| Formula | Space group | Case | Theory | Remark | Result |
|---|---|---|---|---|---|
| gaseous Fe(OH)⁻ | - | anion of: hydroxoiron | ωB97M-V//ωB97X-D3(BJ) | - | ground state multiplicity M 5 |
| non-crystalline SiO2 with 4.1 surface OH groups per square nanometer | - | reaction [C5H9O2]* + MoO2Cl2 → Cl* + [C5H9O2]MoO2Cl at a full inhibitor layer of pivalic acid (bound by tBuCOOH + OH* → C5H9O2* + H2O; 2.8 per nm²), 1.45 nm² periodic slab model | HSE06-D3(BJ)//r²SCAN+rVV10 | not checked against measurements; one patch of a glass that a learned potential made; the slab has a lower form | ΔE‡ relative to the separated reactants 1.12 eV; E_a from the adsorbed state 1.82 eV; reaction energy from the separated reactants to the separated products 1.58 eV |
| beta-Si3N4 | - | zirconium at the silicon position, ground-state configuration in each charge state | r2SCAN | not checked against measurements | relaxation volume ΔV_rel of the 0 charge state 12.8 Å³; dE_f/dε for biaxial strain in the (001) plane, tension positive, q = 0 -262 meV/%; strain derivative of the defect formation energy for uniaxial stress along [100] (tensile strain positive), charge state 0, minimum over defect orientations -128 meV/%; strain derivative of the defect formation energy for uniaxial stress along [100] (tensile strain positive), charge state 0, maximum over defect orientations -48 meV/% |
| non-crystalline InGaZnO4 | - | Zn atom (bonded to 4 O at 1.93 to 2.06 Å), sample 1, generated by quenching, no defect introduced | HSE06 on r²SCAN geometries | such values missed their lab check; a learned potential made the glass | zinc-67 quadrupolar coupling C_Q -21.3 MHz |
| rutile TiO2 supercell (24 formula units) containing 1 oxygen vacancy and 2 Ga substituting for Ti | - | lowest arrangement found, stress-free, space group Amm2, the ideal rutile cell's axes a ≤ b | PBEsol | the same calculation in r2SCAN+rVV10 missed its lab check; its symmetry isn't settled; undoped rutile TiO2 comes out much too soft | soft TO mode frequency for E ∥ a 57 cm-1; soft-mode frequency along the b axis 57 cm-1; polar soft-mode frequency ω_SM along c 7 cm-1; proportion of the ionic dielectric response along a arising from the soft phonon 0.23; soft-mode share of the b-axis lattice permittivity 0.23; soft-mode fraction of the ionic dielectric constant along c 0.72 |
| clean m-HfO2(-111) | - | C atom (bonded to 3 H and Si; one of 3 alike) of intact adsorbed SiMe3Cl, surface coverage 0.76 nm⁻² | PBEsol ΔSCF on r²SCAN+rVV10 geometries | not checked against measurements; at best metastable, as a reacted form is lower | C 1s binding energy shift relative to C bonded to 3 H and one Si in gas-phase SiMe3Cl 0.03 eV |
| C | Fd-3m | Ga on C's site, net spin 1 μB at charge 0 and 0 μB at charge -1 | DD-r²SCAN + one-dimensional multiphonon theory with HSE06 coupling | from an extrapolated curve; other routes probably dominate; such values missed their lab check badly, and real capture can be far faster | σ_p(T = 300 K) for direct multiphonon capture of a hole at a defect of charge -1 3.2e-17 cm² |
| GaAl7N8 | Cm | ruthenium interstitial defect, ordered phase of the alloy | r2SCAN | this charge state isn't settled | ruthenium Bader net charge at a total defect charge of 0 -0.32 e |
| single Ru atom on freestanding GaSe monolayer with one Se vacancy in the top Se layer | - | - | r²SCAN+rVV10 | this method missed its lab check; the highest hop lies on one face, not in the crossing | transition-state energy for penetration relative to the free atom -1.71 eV; energy relative to bulk Ru at the transition state for passing through 4.96 eV; energy change from an adatom on the pristine sheet to the transition state for crossing the sheet -0.31 eV |
| (110) surface of molybdenum carrying 0.9 F per nm² on the terrace | - | etch step *MoOF2 + *F → MoOF3(g) (the Mo is an adatom, and takes F from the terrace), in-plane supercell area: 1.12 nm2 | rev-vdW-DF2//r²SCAN+rVV10 | not checked against measurements | E_a 0.46 eV |
| polar orthorhombic (space group No. 29) Hf0.5Zr0.5O2 with Ca on 3.12% of cation sites, compensating V_O on 1.56% and uncompensated V_O on 3.12% of O sites | - | fully relaxed, one Zr16Hf15CaO61 special quasirandom structure (SQS), single-domain, x_1 along the long axis and x_3 along P, with P referenced to fluorite | LDA | not checked against measurements | d33 piezoelectric coefficient -2.9 pm/V; d31 piezoelectric coefficient 0.2 pm/V; d32 piezoelectric coefficient -2.5 pm/V; d15 piezoelectric coefficient 0.3 pm/V; d24 piezoelectric coefficient 9.6 pm/V; thin-film piezoelectric coefficient d33,f along c, substrate-clamped -3.73 pm/V |
| Cl-covered Pt(111) at a coverage of 5.0 Cl atoms/nm², starting from the clean surface | - | reaction HCl(g) → Cl(surface) + 1/2 H2(g), in-plane supercell area: 0.80 nm2 | r²SCAN+rVV10 | this method missed its lab check; r2SCAN+rVV10's magnetism here may be an artefact | average ΔE of reaction over the coverage range from zero to the present coverage -0.63 eV |
| Ni5Ga3 | Cmmm | (111) top surface, current along [1-10], single crystal with fully diffuse surfaces, with the a axis shorter than b | r²SCAN + a Boltzmann size-effect model | not checked against measurements; its bulk resistivity comes from a calculation that missed its lab check | square-wire resistivity at 295 K and 5 nm linewidth 38.9 micro-ohm cm; square-wire resistivity at 295 K and 10 nm linewidth 26.3 micro-ohm cm; square-wire resistivity at 295 K and 20 nm linewidth 20.0 micro-ohm cm |
| the gas-phase dissociative ionization e⁻ + ZrFCl → ZrCl + F⁺ + 2 e⁻ | - | - | B2GP-PLYP-D3(BJ)//ωB97X-D3(BJ) | not checked against measurements; a ground state's spin is unsure | thermochemical threshold E_th(0 K) 24.26 eV |
| a-Si3N4 with 4.3×10¹⁴ cm⁻² NH2 and 4.3×10¹⁴ cm⁻² NH versus a-SiO2 with 4.1×10¹⁴ cm⁻² OH | - | initial uptake of HfI4 with no inhibitor, at 10 Pa precursor | transition-state theory on ωB97M-V//r²SCAN+rVV10 (no better than guessing on published processes) | r2SCAN+rVV10 missed its lab check on sticking probabilities; first steps on ideal surfaces, not a film's selectivity; one patch of a glass that a learned potential made; the reference surface relaxed to a lower form; the slab has a lower form; this approach missed its lab check on selectivity; uptake on Si3N4 may be too high | lg of the rate of uptake on Si3N4 divided by the rate of uptake on SiO2, T = 150 °C 0.0; lg of the rate of uptake on Si3N4 divided by the rate of uptake on SiO2, T = 250 °C 0.0; lg of the rate of uptake on Si3N4 divided by the rate of uptake on SiO2, T = 350 °C 0.0 |
| gas-phase DEA reaction OsOF3 + e⁻ → OsF3⁻ + O | - | - | CCSD(T)//ωB97X-D3(BJ) | not checked against measurements; a large triples correction | thermochemical threshold E_th(0 K) 2.69 eV |
| fluorinated monoclinic ZrO2(-111), with 18.0 F per nm² | - | ligand transfer F* + BCl3 → Cl* + BFCl2, which hands Cl to a top Zr atom (originally bonded to 5 F and 3 O; already with 2 Cl in place of as many F), 1.33 nm² cell | r²SCAN+rVV10 | a surface atom is also pulled from its site; the starting surface has a lower form; the surface is metastable, as it has a lower form | zero-point vibrational energy correction to the overall reaction energy, separated reactants to separated products 0.01 eV |
| 4H-SiC | P63mc | Ni on Si's site, on the hexagonal site of Si, net spin 1 μB at charge +1 and 2 μB at charge 0 | HISS | such values missed their lab check | ΔE_rel at q = +1, initial geometry q = 0 0.29 eV; S_HR in charge state +1, from the geometry of charge state 0 4.7; effective phonon frequency ħΩ for charge state +1 in the +1/0 configuration coordinate diagram 51 meV; ΔE_rel at q = 0, initial geometry q = +1 0.33 eV; S_HR in charge state 0, from the geometry of charge state +1 5.1; effective phonon frequency ħΩ for charge state 0 in the +1/0 configuration coordinate diagram 55 meV |
| Σ39 (111) twist grain boundary in fcc Ir | - | - | r2SCAN | - | largest interstitial void radius, measured to the nearest nucleus 1.99 Å |
| amorphous In-Zn mixed oxide with a molar In-to-Zn ratio of 1:3 | - | O atom (bonded to 4 Zn at 1.91 to 2.07 Å), sample 3, generated by quenching, no defect introduced | r²SCAN with semicore states | such values missed their lab check; a learned potential made the glass | C_Q(¹⁷O) 1.53 MHz |
| a-InGaZnO (In:Ga:Zn = 2:1:1) | - | O atom (bonded to 3 In and 1 Zn; to 3 In and 1 Ga without the defect; 2.70 Å from the defect) at interstitial H (charge -1; as a hydroxyl; nearest metals Ga at 2.5 Å, Ga at 2.6 Å, In at 2.7 Å, In at 2.7 Å and In at 2.8 Å) | r2SCAN | not checked against measurements; a learned potential made the glass; metals trap two of the electrons, and in HSE06 such forms are almost never as stable as charge +1; includes a lasting rearrangement of the glass; without the cell's charged background, about 0.2 eV higher per unit of positive charge; with the core hole its sign may differ | initial-state contribution to the O 1s binding energy shift from the average over O atoms in the defect-free film -0.02 eV; initial-state chemical shift of the O 1s XPS binding energy from the same atom's defect-free value -0.22 eV |
| polar orthorhombic (Pca21) ZrO2 with Ce on 6.25% of the cation sites | - | clamped to the polar phase's (001) plane at -3% biaxial strain, in its own lowest orientation, one quasi-random Zr30Ce2O64 cell | r2SCAN | not checked against measurements | total energy difference with respect to the Pca2_1 ferroelectric film -59.6 meV per formula unit |
| clean W(110) | - | C atom (bonded to 3 H and N; one of 4 alike) of intact adsorbed SiMe2(NMe2)2, surface coverage 0.88 nm⁻² | r²SCAN on r²SCAN+rVV10 geometries | at best metastable, as a reacted form is lower | ground-state Bader charge of C 0.28 e; final-state partial charge on C from Bader analysis, including the charge of the core hole -0.85 e; increase in the adsorbate's Bader electron population with the core hole (an overestimate of the charge transfer) 0.47; range of initial-state C 1s core-level shifts among like atoms (max − min) 0.19 eV |
| monoclinic As2Se3 | P2_1/c | phosphorus interstitial defect | HSE06 | a lower state may be missing; a charge may not be stable; a further charge may be stable; this method missed its lab check | lowest stable charge state -3 e |
| reaction of SiHCl3 with N2H4 to form SiCl3NHNH2 and H2 in the gas phase | - | - | ωB97X-D3(BJ) | - | r(Si–N) for the bond formed in the first product 1.68 Å; Mayer bond index for the Si-N bond formed in the first product 1.37; Hirshfeld atomic charge of silicon in product 1 0.37 e; length of the new H-H bond in the second product 0.76 Å; Mayer bond order (MBO) of the H–H bond formed in the second product 1.00 |
| non-crystalline Ta2O5 with 4.7 surface OH groups per square nanometer | - | tricarbonyl(trimethylenemethane)ruthenium adsorbed on a full inhibitor layer of ethanol (bound by EtOH + OH* → C2H5O* + H2O; 4.7 per nm²), 1.27 nm² periodic slab model | rev-vdW-DF2//r²SCAN+rVV10 | not checked against measurements; one patch of a glass that a learned potential made; the slab has a lower form | molecular ΔE_ads (negative for binding) -0.41 eV |
| MAX-phase V2GaC | - | structure optimized with r2SCAN | r2SCAN | - | (ρ₀λ)_a, constant mean free path 9.90 ×10⁻¹⁶ Ω m²; ρ₀λ product along c (constant mean free path approximation) 19.2 ×10⁻¹⁶ Ω m²; resistivity scaling figure of merit ρλ (constant-λ approximation, from orientation-averaged σ) 11.8 ×10⁻¹⁶ Ω m² |
| gas-phase reaction of Rh(CH2CHCH2)(CO)2 with CH3CH2I giving the oxidative-addition product Rh(CH2CHCH2)(C2H5)I(CO)2 | - | - | r²SCAN-D4//ωB97X-D3(BJ) | the same calculation in ωB97M-V missed its lab check on transition metals' reaction enthalpies | reaction enthalpy ΔH_r (298 K) -21.6 kJ mol⁻¹ |
| gaseous Ir(NH2) | - | name: amidoiridium | PBE0-D3(BJ)//ωB97X-D3(BJ) | not checked against measurements; not a one-electron transition, so may not be a spectrum's first strong band | IP_vert 7.95 eV |
| an O vacancy with added H near the interface of amorphous Al2O3 on amorphous InGaZnO4 | - | 2.0 Å into the amorphous Al2O3 from interface 1 | HISS | one site in one model; a lower structure may be missing; the passivant doesn't stay bonded at the defect; its depth differs with its charge; not checked against measurements | binding energy with respect to atomic H (positive = exothermic binding), q = +2 → +2 1.87 eV |
| SiO2/Si(001) interface (model 3) | - | Si dangling bond (backed by three Si, a centre of the Pb family) with P in place of the Si near the interface, in the silicon, 0.9 Å away from interface 1 | HSE06 | one site in one model | total spin magnetisation in charge state 0 0.00 μB; P–Si bond length, the shortest bond of the P atom, in charge state 0 2.241 Å; partial charge of the phosphorus atom from intrinsic atomic orbitals, charge state 0 -0.28 e |
| a-InGaZnO (In:Ga:Zn = 2:2:1) | - | O atom (bonded to 3 Ga; 2.76 Å from the defect) at interstitial H (charge -1; as H on metal; nearest metals In at 1.7 Å, Ga at 2.5 Å, Ga at 2.6 Å, Ga at 3.3 Å and Ga at 3.3 Å) | r2SCAN | not checked against measurements; a learned potential made the glass; the structure isn't a minimum in HSE06; usually not the lowest form at this charge; without the cell's charged background, about 0.2 eV higher per unit of positive charge; with the core hole its sign may differ | initial-state contribution to the O 1s binding energy shift from the average over O atoms in the defect-free film 0.44 eV; initial-state chemical shift of the O 1s XPS binding energy from the same atom's defect-free value -0.13 eV |